## amorphous 4:2:3 indium-gallium-zinc oxide, O atom (bonded to 1 In and 2 Ga; 3.19 Å from the defect) at an O vacancy holding one H (charge -1; as H on metal; the missing O was bonded to 2 In and 1 Zn; nearest metals In at 1.7 Å, In at 2.1 Å, Zn at 2.1 Å, In at 3.4 Å and In at 3.5 Å)
r²SCAN results
remark: such values missed their lab check; a learned potential made the glass; metals trap two of the electrons, and in HSE06 such forms are almost never as stable as charge +1
¹⁷O C_Q: 5.58 MHz
EFG asymmetry parameter η: 0.29

## pair of neutral Pt and Bi atoms in vacuum, lowest electronic state found, classical scattering by the repulsive part of the potential, by centre-of-mass energy
scalar-relativistic PBE0 results
remark: not checked against measurements
momentum-transfer cross section at 100 eV: 6.14 Å²
momentum-transfer cross section at 300 eV: 4.13 Å²
momentum-transfer cross section at 1000 eV: 2.44 Å²
momentum-transfer cross section at 3000 eV: 1.41 Å²

## clean (0001) facet of Co, MoCl5 adsorbed on a full inhibitor layer of aniline (bound by aniline → C6H6N* + ½ H2; 2.0 per nm²), 1.47 nm² cell
optB88-vdW//r²SCAN+rVV10 results
remark: not checked against measurements; the inhibitors move aside, over an unknown barrier
molecular adsorption energy (negative if bound): -3.27 eV

## the gas-phase reaction [Mg(OH)2]2 → 2 Mg(OH)2
ωB97M-V//PBE0-D3(BJ) results
remark: not checked against measurements
enthalpy change of dissociation at 298 K: 283.7 kJ/mol
reaction Gibbs free energy at 298 K and 1 bar: 228 kJ/mol
reaction Gibbs free energy at 500 K and 1 bar: 191 kJ/mol
reaction Gibbs free energy at 700 K and 1 bar: 156 kJ/mol

## homogeneous gas-phase protolytic reaction between MoOF4 and CH3OH producing MoO(CH3O)F3 and HF
r²SCAN-D4//ωB97X-D3(BJ) results
remark: the same calculation in ωB97M-V missed its lab check on activation energies
298 K activation enthalpy for the singlet channel measured from the separated-reactant asymptote: -5.1 kJ/mol

## EI fragmentation YCl3(C2H4) + e⁻ → [C2H4]⁺ + YCl3 + 2e⁻ (gas phase)
PBE0-D3(BJ)//ωB97X-D3(BJ) results
remark: not checked against measurements
thermochemical threshold E_th(0 K): 11.01 eV

## disilicon dinitride oxide [Cmc21], Zn-on-Si substitution, charge 0, spin 1, about C1 symmetry, nucleus: O with 2 Si at 1.61 to 1.63 Å, 2.66 Å from the atom with the most spin
DD-PBE0 on HSE06 geometries results
¹⁷O Fermi contact term: -6.67 MHz
A_dip(¹⁷O) (A∥ = A_iso + 2A_dip): -1.99 MHz
nuclear quadrupole coupling constant of ¹⁷O: -5.21 MHz
N↑ − N↓ in the atom's Voronoi cell: 0.021 electrons

## monoclinic hafnium oxide, S-on-O substitution neighboring a N-on-O substitution, charge -1, on the O site with 3 Hf at 2.04 to 2.14 Å and the O site with 4 Hf at 2.14 to 2.25 Å, atom: Hf with 5 O at 2.10 to 2.22 Å, 1 N at 2.12 Å and 1 S at 2.38 Å, 2.1 Å from the defect
r²SCAN results
QTAIM atomic charge of Hf in the ground state: 2.50 e
defect-induced change in the Bader charge on hafnium: -0.15 e